ligand redistribution Si(CH₃)₄(g) + GeH₄(g) → SiH(CH₃)₃(g) + GeH₃CH₃(g)
functional: CCSD(T)//ωB97X-D3(BJ)
remark: not checked against measurements; its basis overbinds saddles with such heavy atoms, so the barrier is probably too low
activation enthalpy at 298 K (from separated reactants, singlet path): 341.2 kJ/mol

gas-phase protolysis SiH(N(CH3)2)(OCH3)2 + CH3OH → Si(N(CH3)2)(OCH3)3 + H2
functional: r2SCAN-D4//ωB97X-D3(BJ)
remark: the same calculation in ωB97M-V missed its lab check on activation energies
activation enthalpy at 298 K (from separated reactants, singlet path): 90.3 kJ/mol

the gas-phase silylation SiH2I2 + SiH2Cl2 → SiH2ISiHCl2 + HI
functional: PBE0-D3(BJ)//ωB97X-D3(BJ)
remark: not checked against measurements
activation enthalpy at 298 K (from separated reactants, singlet path): 184.6 kJ/mol

gas-phase reaction MoCp2 + cyclo[NHSiH2NHSiH2] → MoH(cyclo[NSiH2NHSiH2])Cp2, second reactant: a molecular model of a silazane ring of two Si; surface modeled: silicon nitride
functional: ωB97M-V//ωB97X-D3(BJ)
remark: not checked against measurements; a structure keeps a stray imaginary mode
activation enthalpy at 298 K (from separated reactants, triplet path): 136.1 kJ/mol

the gas-phase ligand exchange AlH2Cl + SiH4 → AlH3 + SiH3Cl
functional: CCSD(T)//ωB97X-D3(BJ)
remark: not checked against measurements
activation enthalpy at 298 K (from separated reactants, singlet path): 83.2 kJ/mol

gas-phase abstraction NbH3Cp2 + NH2 → NbH2Cp2 + NH3
functional: ωB97M-V//ωB97X-D3(BJ)
remark: this method missed its lab check on activation energies
activation enthalpy at 298 K (from separated reactants, doublet path): -10.5 kJ/mol

protonolysis reaction AlH(CH₃)₂(g) + CH₃CH₂OH(g) → AlH(CH₃CH₂O)(CH₃)(g) + CH₄(g)
functional: PBE0-D3(BJ)//ωB97X-D3(BJ)
remark: the same calculation in ωB97M-V missed its lab check on activation energies
activation enthalpy at 298 K (from separated reactants, singlet path): -31.8 kJ/mol

the gas-phase protolysis Sn(CH3)Cl3 + HCl → SnCl4 + CH4
functional: PBE0-D3(BJ)//ωB97X-D3(BJ)
remark: the same calculation in ωB97M-V missed its lab check on activation energies
activation enthalpy at 298 K (from separated reactants, singlet path): 129.7 kJ/mol